DFT results

When ZnGa2SnN4 (space group I-42m) is calculated with TASK, the hole mass (harmonic mean over directions) is 0.346 m_e.